crystal  system  method  remark  onset of the O K-edge absorption (where the cross-section reaches 0.25 Mb) [eV]  centroid of the O K-edge absorption (over 528 to 548 eV) [eV]  peak energy of the O K-edge absorption (1st of 5 peaks) [eV]  peak energy of the O K-edge absorption (2nd of 5 peaks) [eV]  peak energy of the O K-edge absorption (3rd of 5 peaks) [eV]  peak energy of the O K-edge absorption (4th of 5 peaks) [eV]
low-density amorphous structure of InGaZnO4 at 5.53 grams per cubic centimetre  O atom (neighbours Ga at 1.83 Å (which has 4 O), Ga at 1.92 Å (4 O), In at 2.06 Å (5 O); 1.38 Å from the defect) at an O vacancy (charge +2; the missing O was bonded to 1 In, 2 Ga and 1 Zn; nearest metals Ga at 2.1 Å, Ga at 2.2 Å, In at 2.5 Å, Zn at 2.8 Å and Ga at 3.7 Å), 1 eV line broadening, absolute energy scale set by the measured peak of ZnO  LAK with a full core hole on r2SCAN geometries  such values missed their lab check; a learned potential made the glass  532.14  539.09  533.8  536.6  538.4  544.2